DFT results

Formula	Symmetry	System	Theory	Remark	Result	observed
tungsten silicide	Cmcm, no. 63	-	OFR2	doubtful: it includes the strain energy of another functional's geometry	formation energy -0.02 eV/atom	WSi2 (I4/mmm): formation enthalpy = -94.1 kJ/mol, or -0.325 eV/atom (298 K)
Al4B2N4AsP	Cm	-	HSE	-	calculated smallest direct gap 1.917 eV; hole mass (harmonic mean over directions) 0.403 m_e	-
In<sub>3</sub>Te<sub>4</sub>	R-3m, no. 166	-0.8% [1-100] uniaxial strain	r2SCAN+D3(BJ)	-	lattice constant a 4.248 Å; lattice constant c 41.34 Å; density 6.558 g/cm³; mean distance to the nearest neighbour 2.925 Å; shortest distance from Te to its first shell of neighbours 2.858 Å; longest distance from Te to its first shell of neighbours 3.215 Å	unstrained In3Te4 (hR7, R-3m): a = 4.27, c = 40.9 Å
YPt<sub>2</sub>Ge<sub>2</sub>	P4/nmm, no. 129	-	HSE	-	density of states within about 0.2 eV of the Fermi level 0.407 states/eV per atom	-
BaSrGeAs<sub>2</sub>	P2<sub>1</sub>, no. 4	-	r²SCAN	-	shortest distance from Ba to its first shell of neighbours 3.235 Å; longest distance from Ba to its first shell of neighbours 3.795 Å	-
ordered Mg<sub>0.75</sub>Hg<sub>0.25</sub>S<sub>0.75</sub>Se<sub>0.25</sub>	Amm2, no. 38	-	GGA-PBEsol	-	volume 24.1 Å³/atom	-
Pb2Cd4Se3Te3	Cm	at 1.5 GPa	r2SCAN-L	-	calculated smallest direct gap 1.304 eV	-
thulium oxide selenide	P-3m1, no. 164	-	EV93	-	magnetic moment 0.77 μB/atom	-
CoCu<sub>4</sub>Ag<sub>4</sub>	I4/mmm, no. 139	-	GGA-PBEsol	not the ground state	transverse speed of sound in a polycrystal 1.985 km/s; elastic Debye temperature 278.4 K	-
Fe2Co	P-3m1	-1.2% biaxial strain in the (0001) plane	PBEsol+SOC	-	density of states within about 0.2 eV of the Fermi level 0.763 states/eV per atom; largest spin moment on one atom 2.476 μB; largest orbital moment on one atom, in size 0.081 μB	-
Sr<sub>3</sub>Au<sub>2</sub>Sn<sub>3</sub>Pb	P-1, no. 2	P1-type order, 0% pairs of dissimilar atoms	r²SCAN	-	calculated band gap 0.00 eV	-
cubic TaYNiSrO6	F-43m, No. 216	-	r²SCAN	-	volume 12.2 Å³/atom	-